First-principles data

## Si3Ge (P-4m2) with Bi on 1.04% of the Si sites (3.8×10²⁰ cm⁻³), ordered alloy, periodic array of neutral dopants, site beside 2 Si and 2 Ge, at the undoped r2SCAN lattice, site symmetry mm2, no spin-orbit coupling
HSE06 on r²SCAN geometries results
remark: not checked against measurements; another form is close in energy, and other methods may prefer it
VBM shift upon doping, with host-core alignment: -0.012 eV
VBM spectral weight: 99 %
VBM weight on Bi: 1.4 %
ΔE_CBM (doped minus undoped, host cores aligned): -0.040 eV
Bloch character retained by the conduction band edge: 99 %
Bi character at the bottom of the conduction band: 0.9 %

## HfZrO4 (HZO) (Pc), F_O, at an O site coordinated by 1 Hf and 2 Zr (mean distance 2.11 Å), magnetic moment 0 μB in charge state +1 and 1 μB in charge state 0, metastable configuration in charge state +1
r2SCAN meta-GGA results
remark: the host also self-traps holes; such values missed their lab check
PL FWHM (0 K, hole capture, initial charge 0): 0.54 eV

## anatase TiO2 (I41/amd), Y on Ti's site next to interstitial H, charge 0, C1 but nearly Cs symmetry
RPBE at r²SCAN's lattice results
H–O bond length at the defect: 0.977 Å
H···A distance (A = nearest acceptor faced by the defect H, here O): 2.107 Å

## MoP (molybdenum phosphide) (P-6m2), freestanding 3.02-nm-thick (0001)-oriented thin film, thickness 19 atomic layers, two Mo-terminated surfaces, plus an ordered top-side H adlayer, areal density 5.5 at./nm², T = 300 K, I ∥ [11-20]
RPBE on rescaled r²SCAN geometries results
remark: not checked against measurements
Sharvin conductance per unit width: 20.8 G₀/nm
area-normalized ballistic conductance: 0.529 ×10¹⁵ S/m²
ballistic conductance per unit area normalised by its bulk value: 0.876
ratio of electrical conductivity to that of the bulk for a common constant relaxation time: 0.578
G_bal/G_bal,clean along the same crystal direction: 0.890

## amorphous In-Ga oxide (In:Ga = 1:5), O atom (bonded to 3 Ga at 1.81 to 1.95 Å), defect-free, quenched sample 4
r²SCAN with semicore states results
remark: such values missed their lab check; a learned potential made the glass
nuclear quadrupole coupling constant C_Q of ¹⁷O: 4.77 MHz

## oxygen vacancy near the HfSiO4/Si(001) interface, 0.4 Å into the amorphous HfSiO4 from interface 1, the upper (001) face of Si against HfSiO4, total charge +2, reaction: H in the O vacancy + H on a nearby anion → the vacancy + H2
r2SCAN meta-GGA results
remark: one path at one site in one model; the reactants have a lower arrangement; only H's modes are counted; not checked against measurements
zero-point energy correction to the forward activation energy, with hydrogen: -0.152 eV
change in forward barrier height due to zero-point energy, deuterated: -0.107 eV
zero-point shift of the backward barrier, protium: -0.020 eV
ΔZPE of the reverse barrier with deuterium: -0.014 eV
zero-point energy correction to the reaction energy, with hydrogen: -0.131 eV
ZPE correction to the reaction energy (D): -0.093 eV

## rutile SnO2 with 2.3 substitutions per nm² (2 Br for one O) on its originally clean (110) facet, reaction O(surface) + Br2(g) → 2 Br(surface) + 1/2 O2(g), lateral cell area of 1.29 nm²
r²SCAN+rVV10 results
remark: not checked against measurements; sensitive to the slab's thickness
coverage-averaged reaction energy, 0 → this coverage: -1.05 eV

## the reaction CC(O)CHC(C)O* → CCCHC(C)O* + O* on Al/Cu-terminated η2-CuAl(001) (axes b < c < a)
harmonic transition-state theory on RPBE//rev-vdW-DF2 results
remark: the surface itself rearranges
base-10 logarithm of the forward reaction rate constant in s⁻¹ at 200 °C: 4.2
base-10 logarithm of the forward reaction rate constant in s⁻¹ at 300 °C: 5.8
base-10 logarithm of the forward reaction rate constant in s⁻¹ at 400 °C: 6.9
300 °C reverse rate constant per site at unit coverages, log10(k/s⁻¹): -3.6

## beta-silicon nitride (P63/m), P_Si-Ge_Si complex, net spin moment: 1 μB for charge -2, 0 μB for charge -3
HSE06 hybrid DFT results
remark: it has rearranged away from the named sites; one charge is never the lowest (negative U); the pair isn't bound at some charges
mass-weighted displacement ΔQ between charge states -2 and -3: 2.23 amu^½ Å
largest shift in atomic position between the relaxed -2 and -3 charge states: 0.28 Å

## product complex of the gas-phase ligand exchange Ru(C2H5)Cp(CO)2 + TiCl4 → RuCpCl(CO)2 + Ti(C2H5)Cl3, singlet state
PBE0-D3(BJ)//ωB97X-D3(BJ) results
remark: not checked against measurements
relative enthalpy at 298 K (vs. separated reactants): 15.9 kJ/mol

## 4H-SiC (P63mc), Mg on Si's site next to O on C's site, 4H polytype, charge -1, spin 1/2, on the hexagonal site of C and the quasi-cubic site of Si, about Cs symmetry, nucleus: Si with 4 C at 1.89 to 1.90 Å, 2.7 Å from the atom with the most spin
r²SCAN on HSE06 geometries results
net spin within the atom's Voronoi cell: 0.058 electrons

## Si-O bond of Si(OH)2-O in the Si(OH)2O(SiH2O)4 ring broken by aqueous H2PO4⁻, as a cluster model of SiO2, 3 additional explicit H₂O, etchant at 1 mol L⁻¹, associative reaction path
LC-ωPBE-D3(BJ)/SMD//B3LYP-D4 results
remark: this method missed its lab check; the change with temperature is unreliable
decadic logarithm of the Eyring–Polanyi rate per bond in s⁻¹ at 80 °C with etchant at 1 mol dm⁻³: 4.6
decadic logarithm of the Eyring–Polanyi rate per bond in s⁻¹ at 160 °C with etchant at 1 mol dm⁻³: 4.1

## polar orthorhombic ZrO2 (space group 29) with cation-site La at 6.25% and compensating O vacancies on 1.56% of the O sublattice, (111) layer biaxially strained by -1%, one Zr30La2O63 quasirandom cell, no configurational averaging
r²SCAN+rVV10 results
mean displacement of the anions along the polar axis from the cubic fluorite positions: 0.280 Å

## hydroxylated monoclinic HfO2(-111), with 2.3 terminal OH and 2.3 bridging OH per nm², C atom (bonded to 4 C) of intact adsorbed dicobalt hexacarbonyl tert-butylacetylene, coverage 0.76 per nm²
r²SCAN on r²SCAN+rVV10 geometries results
atoms-in-molecules (AIM) charge on C in the ground state: 0.15 e

## diamond cubic Si (Fd-3m), Ir on Si's site, net spin 1 μB at charge 0 and 0 μB at charge -1
HISS results
remark: from an extrapolated curve; such barriers missed their lab check, and real ones can be far lower
classical e⁻ capture barrier (CCD curve crossing, q_initial = 0): 0.02 eV

## MgO (Fm-3m), Sc on Mg's site next to interstitial H, charge +1, spin 1/2, about C3v symmetry, nucleus: Sc with 1 H at 1.93 Å and 6 O at 2.11 to 2.13 Å, part of the defect, 1.93 Å from the atom with the most spin
PBEsol on HSE06 geometries results
remark: not checked against measurements; this charge is never the stable one
CQ(⁴⁵Sc): 5.24 MHz

## amorphous Al2O3 film with Mo(110) top and bottom electrodes and 6.2 × 10¹⁴ cm⁻² of extra oxygen, O atom (bonded to 2 Al at 1.72 to 1.86 Å and 1 La at 2.29 Å; bonded to the added La; 3.5 Å into the amorphous Al2O3 from the electrode's outer plane) at La on Al's site (2.4 Å into the amorphous Al2O3 from the electrode's outer plane) in a stack
PBEsol ΔSCF on r²SCAN geometries results
remark: atoms' shifts narrowly missed their lab check; one small model of the interface; the stack has a lower, rebuilt form; the oxide's binding energies are probably too high
O 1s BE (vs. EF, calibrated to one measured line): 530.82 eV

## CuAu-type InGaAs2, Cr_Ga, net spin moment: 3 μB for charge 0, 4 μB for charge -1
HISS + one-dimensional multiphonon theory with HSE06 coupling results
remark: from an extrapolated curve; other routes probably dominate; such values missed their lab check badly, and real capture can be far faster
direct nonradiative multiphonon hole capture cross section at room temperature, initial charge state -1: 6e-14 cm²

## CO* → C* + O* step on the Si-terminated NbSi2(10-12) surface at an Si precoverage of 13.7 atoms per nm², simulation cell of 1.53 nm² in the surface plane
RPBE//rev-vdW-DF2 results
remark: not checked against measurements; the surface itself rearranges; the layer has a lower arrangement that the search missed
reaction energy E_rxn, non-interacting separate adsorbates: -1.22 eV

## Sn diffusion in bulk hcp Ru
r2SCAN meta-GGA results
remark: this method missed its lab check
Em of the substitutional Sn–Ru vacancy pair: 2.53 eV

## Ti2AlC (P63/mmc), Sn on Ti's site
r2SCAN meta-GGA results
remark: not checked against measurements
Sn impurity formation energy, referenced to bulk Sn and bulk Ti: 3.53 eV

## 2H-MoSe2 (P63/mmc), interstitial Cr
DD-RSH-CAM results
remark: a lower state may be missing; this method missed its lab check
most positive stable charge: 2 e
lower end of the stable charge-state range: 0.00 e

## zinc-blende gallium phosphide (F-43m), Zn_Ga-Zn_Ga complex, q = -1, S = 1/2, approximately C_2v symmetry
HSE06 hybrid DFT results
remark: probably depends on the cell's size
sum of Ga atomic spin populations: 0.06 electrons
sum of P atomic spin populations: 0.87 electrons
sum of Zn atomic spin populations: 0.07 electrons

## Zr at the coincidence heterointerface of Rh(111) on Si-terminated 3C-SiC(111), ground-state solute site, one solute per 0.75 nm² of interface, lattice-matched at 4:3 surface cells with a 30° twist, SiC strained by 0.7% and 0.7%
r2SCAN meta-GGA results
remark: an idealized interface, with no sites tried inside the SiC
distance from the Zr solute to the nearest C atom: 2.55 Å
distance from the Zr solute to the nearest Rh atom: 2.68 Å
distance from the Zr solute to the nearest Si atom: 2.84 Å
atoms-in-molecules (AIM) charge of the Zr solute atom: 1.75 e
μ_Hirshfeld(Zr solute): 0.00 Bohr magnetons
zirconium solute atomic volume from Voronoi analysis: 14.6 Å3

## reactant complex of the gas-phase abstraction Pt(CH3)2(cod) + NH2 → Pt(cyclo[CH2CH2CHCHCH2CHCHCH])(CH3)2 + NH3, doublet; cod: 1,5-cyclooctadiene
PW6B95-D3(BJ)//ωB97X-D3(BJ) results
remark: not checked against measurements
relative enthalpy at 298 K (vs. separated reactants): -33.7 kJ/mol

## clean AlN(10-10) slab, N atom (bonded to 2 C and Si, and to Al of the surface) of intact adsorbed SiH3(NiPr2), surface coverage 1.08 nm⁻²
r²SCAN ΔSCF on r²SCAN+rVV10 geometries results
remark: its lab check passed, but had no case like this; at best metastable, as a reacted form is lower
binding energy Eb of the nitrogen 1s level with respect to the vacuum level of the surface without adsorbates (calibrated to one measured line): 404.83 eV
EB(N 1s) − EB(substrate N 1s): 3.72 eV
initial-state N 1s chemical shift referenced to the substrate signal: 3.40 eV
relaxation contribution to the N 1s chemical shift with respect to the substrate peak: 0.32 eV

## a-In–Ga–Zn–O with cation ratio In:Ga:Zn = 1:4:1, H atom (neighbours Ga at 1.58 Å (which has 3 O), Ga at 2.11 Å (4 O); nearest O at 2.52 and 2.59 Å) at an O vacancy holding one H (charge +1; as H on metal; the missing O was bonded to 2 Ga and 1 Zn; nearest metals Ga at 1.7 Å, Ga at 2.2 Å, Zn at 2.7 Å, Ga at 2.9 Å and Ga at 3.5 Å)
HSE06 on r²SCAN geometries results
remark: such values missed their lab check, which had only other elements; a learned potential made the glass
²H quadrupole coupling constant C_Q: 0.081 MHz
electric-field-gradient (EFG) asymmetry η: 0.10

## near-interface V_O in the nitrided-SiO2-on-Si(001) system, 1.1 Å deep in the a-SiO2 layer measured from interface 1, bonded to 2 Si
TASK results
remark: one site in one model; one charge is only metastable; the same calculation in HSE06 missed its lab check
Et − Ev (+2/+1), Si: -0.71 eV
Et − Ev (+2/0), Si: -1.84 eV
Et − Ev (+1/0), Si: -2.97 eV

## a-In–Ga–Zn–O with cation ratio In:Ga:Zn = 1:2:1, In atom (bonded to 5 O at 2.07 to 2.39 Å), pristine, quenched model 6
r²SCAN with semicore states results
remark: such values missed their lab check, which had only other elements; a learned potential made the glass
C_Q(¹¹⁵In): 174 MHz

## aqueous reaction HOCl + H16OSi10 (SMILES O[SiH]1[SiH]2[SiH2][SiH]3[SiH2][SiH]([SiH2]2)[SiH2][SiH]1[SiH2]3) → HCl + H16O2Si10 (SMILES O[SiH]1O[SiH]2[SiH2][SiH]3[SiH2][SiH]([SiH2]2)[SiH2][SiH]1[SiH2]3), un-ionized molecules at 1 M in pure water, without explicit solvation
DLPNO-CCSD(T)/CBS//B3LYP-D4 plus ωB97M-V/SMD solvation results
remark: checked against only a few measurements
ΔG_rxn at 25 °C: -413.6 kJ/mol

## bare GaN(10-10), N atom (bonded to 2 C and Si, and to Ga of the surface) of intact adsorbed SiMe3(NMe2), coverage 1.01 per nm²
r²SCAN ΔSCF on r²SCAN+rVV10 geometries results
remark: its lab check passed, but had no case like this; at best metastable, as a reacted form is lower
binding energy Eb of the nitrogen 1s level with respect to the vacuum level of the surface without adsorbates (calibrated to one measured line): 404.75 eV
EB(N 1s) − EB(substrate N 1s): 2.96 eV
initial-state N 1s chemical shift referenced to the substrate signal: 1.94 eV
relaxation contribution to the N 1s chemical shift with respect to the substrate peak: 1.02 eV

## O vacancy close to the o-Hf0.5Zr0.5O2(100)/a-Al2O3 heterointerface, 2.1 Å into the orthorhombic Hf0.5Zr0.5O2 from interface 1, total charge +1, reaction: H in the O vacancy → the vacancy + H on a nearby anion
r2SCAN meta-GGA results
remark: one path at one site in one model; the end is hardly a minimum; not checked against measurements
back-reaction barrier, Eb,rev: 0.02 eV
energy of the final state relative to the initial state: 3.03 eV